DFT results

rhombohedral CaSc2ZrO6 (space group No. 146), strained +2.4% in shear between [11-20] and [0001]
functional: DFT-PBEsol
total energy per atom referenced to zero strain: 1.578 meV atom⁻¹
shearing stress (τ): 1.709 GPa

tetragonal ordered PbS0.25Se0.5Te0.25 (space group No. 123), (001) in-plane biaxial strain of +0.5%
functional: DFT-PBEsol
total energy per atom referenced to zero strain: 0.591 meV atom⁻¹
mean biaxial stress (tension positive): 0.638 GPa

monoclinic ordered Ta0.5Nb0.5OBr2I (space group No. 8), [001] axis strained uniaxially by +1.6%
functional: SevenNet-0+D3(BJ) (machine-learned potential)
total energy per atom referenced to zero strain: 0.135 meV atom⁻¹
σ_uniaxial (tensile > 0): 0.100 GPa

Tl3In2Cl2Br3 (space group Cm), -1.2% biaxial strain in the (001) plane
functional: DFT-r2SCAN
total energy per atom referenced to zero strain: 0.628 meV atom⁻¹
mean biaxial stress (tension positive): -0.235 GPa

CuPt-ordered In0.5Al0.5P (space group No. 160), (0001) in-plane biaxial strain of -2%
functional: PET-OMat-S+D3(BJ) (machine-learned potential)
total energy per atom referenced to zero strain: 8.744 meV atom⁻¹
mean biaxial stress (tension positive): -3.216 GPa

rhombohedral PtSSe (space group No. 166), strained +1.8% in shear between [1-100] and [0001]
functional: r2SCAN+D3(BJ)
total energy per atom referenced to zero strain: 0.265 meV atom⁻¹
shearing stress (τ): 0.219 GPa

MgAl2O4 (space group Cmcm), +1% uniaxial strain along [001]
functional: TM
total energy per atom referenced to zero strain: 0.895 meV atom⁻¹
σ_uniaxial (tensile > 0): 3.598 GPa

rhombohedral ordered ZnS0.2Se0.8 (space group No. 160), (11-20) in-plane biaxial strain of +2.4%
functional: DFT-PBEsol
total energy per atom referenced to zero strain: 9.606 meV atom⁻¹
mean biaxial stress (tension positive): 2.902 GPa

wurtzite magnesium telluride, [11-20] axis strained uniaxially by -3%
functional: BLYP
total energy per atom referenced to zero strain: 4.056 meV atom⁻¹
σ_uniaxial (tensile > 0): -1.193 GPa

rhombohedral InAlO3 (space group No. 160), (11-20) in-plane biaxial strain of -1.2%
functional: SevenNet-0+D3(BJ) (machine-learned potential)
total energy per atom referenced to zero strain: 2.738 meV atom⁻¹
mean biaxial stress (tension positive): -3.299 GPa

tetragonal La3Ga2 (space group No. 139), (001) in-plane biaxial strain of +3%
functional: HSEsol
remark: doubtful
total energy per atom referenced to zero strain: 6.214 meV atom⁻¹

MgHgZn2Se4 (space group P-4m2), -3% biaxial strain in the (001) plane
functional: PBEsol+D3(BJ)
total energy per atom referenced to zero strain: 8.146 meV atom⁻¹
mean biaxial stress (tension positive): -1.854 GPa